Computed values

CuP2BiSe6 (P-31c), -1.5% uniaxial strain along [11-20] | PBE+D3(BJ) | strain energy 0.928 meV atom⁻¹ | axial stress under uniaxial loading (tensile positive) -0.811 GPa
Ge5SiN8 (I-4), +0.5% biaxial strain in the (001) plane | DFT-PBEsol | strain energy 0.348 meV atom⁻¹ | average in-plane stress (σ_xx + σ_yy)/2 (tensile > 0) 1.312 GPa
B3 ZnO, (111) biaxial strain, ε = -0.5% | DFT-PBE | strain energy 0.450 meV atom⁻¹ | average in-plane stress (σ_xx + σ_yy)/2 (tensile > 0) -1.176 GPa
Ni2FeMn (C2/m), +2% [100] uniaxial strain | MEAM (force field) (remark: not the ground state) | strain energy 2.966 meV atom⁻¹ | axial stress under uniaxial loading (tensile positive) 4.076 GPa
AlB3N4 (P-43m), +1.5% [111] uniaxial strain | PBEsol+D3(BJ) | strain energy 2.952 meV atom⁻¹ | axial stress under uniaxial loading (tensile positive) 9.890 GPa
Mo2HfN3 (C2/m), (010) biaxial strain, ε = +0.8% | PET-MAD-S 1.6 (machine-learned potential) | strain energy 2.342 meV atom⁻¹ | average in-plane stress (σ_xx + σ_yy)/2 (tensile > 0) 4.372 GPa
Mo2Se3Te (P3m1), (0001) biaxial strain, ε = +2.4% | PET-OMAD-S+D3(BJ) (machine-learned potential) | strain energy 14.50 meV atom⁻¹ | average in-plane stress (σ_xx + σ_yy)/2 (tensile > 0) 4.730 GPa
layered NiLiO2 (R-3m), (0001) biaxial strain, ε = +1.5% | PET-OMat-S (machine-learned potential) | strain energy 3.393 meV atom⁻¹ | average in-plane stress (σ_xx + σ_yy)/2 (tensile > 0) 4.047 GPa
CoPtNi2Si4 (Pm), +2% uniaxial strain along [001] | SevenNet-l3i5 (machine-learned potential) | strain energy 1.365 meV atom⁻¹ | axial stress under uniaxial loading (tensile positive) 1.730 GPa
Ta2Si (I4/mcm), (100) biaxial strain, ε = -1.5% | PET-OMat-S (machine-learned potential) | strain energy 7.736 meV atom⁻¹ | average in-plane stress (σ_xx + σ_yy)/2 (tensile > 0) -5.128 GPa
Ge7Si (Cmm2), (001) biaxial strain, ε = +2% | GFN1-xTB (tight binding) | strain energy 7.067 meV atom⁻¹ | average in-plane stress (σ_xx + σ_yy)/2 (tensile > 0) 2.361 GPa
AlCuNb2 (Pmmm), (001) biaxial strain, ε = -0.5% | PET-OMat-S (machine-learned potential) | strain energy 0.628 meV atom⁻¹ | average in-plane stress (σ_xx + σ_yy)/2 (tensile > 0) -1.170 GPa
ZrAl4C4 (P-3m1), [11-20]–[0001] shear strain: +4.5% | PET-OMat-S (machine-learned potential) | strain energy 9.020 meV atom⁻¹ | σ_shear 5.330 GPa
Fe3CoPdNi (Amm2), +1.5% uniaxial strain along [001], other dimensions held | EAM (force field) | strain energy 1.371 meV atom⁻¹ | axial stress under uniaxial loading (tensile positive) 2.417 GPa
In6As5N (P31m), (0001) biaxial strain, ε = -1.2% | DFT-r2SCAN | strain energy 3.651 meV atom⁻¹ | average in-plane stress (σ_xx + σ_yy)/2 (tensile > 0) -1.781 GPa
WGeSi2O8 (C2/m), -0.5% [010] uniaxial strain | DFT-PBE | strain energy 0.301 meV atom⁻¹ | axial stress under uniaxial loading (tensile positive) -1.918 GPa
InScN2 (R-3m), (11-20) biaxial strain, ε = +1% | PET-OMat-S (machine-learned potential) | strain energy 2.710 meV atom⁻¹ | average in-plane stress (σ_xx + σ_yy)/2 (tensile > 0) 3.554 GPa
MoN (P63/mmc), +2.4% [0001] uniaxial strain | DFT-PBEsol | strain energy 11.88 meV atom⁻¹ | axial stress under uniaxial loading (tensile positive) 15.93 GPa
GaInSc2N4 (I4/mmm), (001) biaxial strain, ε = -1.5% | DFT-PBE | strain energy 5.654 meV atom⁻¹ | average in-plane stress (σ_xx + σ_yy)/2 (tensile > 0) -5.236 GPa
HgCdPCl (Pmm2), (010) biaxial strain, ε = +1.2% | MACE-MPA-0 (machine-learned potential) | strain energy 1.299 meV atom⁻¹ | average in-plane stress (σ_xx + σ_yy)/2 (tensile > 0) 0.571 GPa
ZnHg4Se5 (R3m), (0001) biaxial strain, ε = +0.5% | BLYP | strain energy 0.460 meV atom⁻¹ | average in-plane stress (σ_xx + σ_yy)/2 (tensile > 0) 0.478 GPa
Ni2Pd2SiGe3 (Pm), -3% biaxial (001) strain at constant perpendicular cell length | SevenNet-0 (machine-learned potential) | strain energy 28.93 meV atom⁻¹ | average in-plane stress (σ_xx + σ_yy)/2 (tensile > 0) -11.30 GPa
Sn2TiHfS8 (C2/m), [100]–[010] shear strain: +4.5% | DFT-PBE | strain energy 3.933 meV atom⁻¹ | σ_shear 1.202 GPa
ZnHg6SeTe6 (R3m), +1% [0001] uniaxial strain | DFT-PBEsol | strain energy 0.566 meV atom⁻¹ | axial stress under uniaxial loading (tensile positive) 0.570 GPa
SnTiBa2O6 (P4/mmm), -1.2% [001] uniaxial strain | DFT-PBE | strain energy 1.523 meV atom⁻¹ | axial stress under uniaxial loading (tensile positive) -2.820 GPa
FeNaAs (P4/nmm), (001) biaxial strain, ε = -2.4% | DFT-PBEsol | strain energy 8.631 meV atom⁻¹ | average in-plane stress (σ_xx + σ_yy)/2 (tensile > 0) -3.386 GPa
GeSi3 (R3m), +1% biaxial strain in the (0001) plane | PET-OMat-S (machine-learned potential) | strain energy 2.501 meV atom⁻¹ | average in-plane stress (σ_xx + σ_yy)/2 (tensile > 0) 1.857 GPa
GaAlO3 (Cm), +2% uniaxial strain along [010], other dimensions held | MACE-MPA-0+D3(BJ) (machine-learned potential) | strain energy 4.271 meV atom⁻¹ | axial stress under uniaxial loading (tensile positive) 6.654 GPa
Cr2O3 (R-3c), -0.5% biaxial strain in the (0001) plane | PET-OMat-S (machine-learned potential) | strain energy 0.577 meV atom⁻¹ | average in-plane stress (σ_xx + σ_yy)/2 (tensile > 0) -1.797 GPa
anatase-type SnO2 (I41/amd), -2% [110] uniaxial strain | rigid-ion Morse (force field) | strain energy 3.161 meV atom⁻¹ | axial stress under uniaxial loading (tensile positive) -3.790 GPa
layered alpha-AlLiO2, +1% biaxial (11-20) strain at constant perpendicular cell length | DFT-PBEsol | strain energy 1.766 meV atom⁻¹ | average in-plane stress (σ_xx + σ_yy)/2 (tensile > 0) 3.400 GPa
ZrTi3Si3Ge (Pm), +1.2% biaxial strain in the (001) plane | MACE-MPA-0 (machine-learned potential) | strain energy 3.332 meV atom⁻¹ | average in-plane stress (σ_xx + σ_yy)/2 (tensile > 0) 2.795 GPa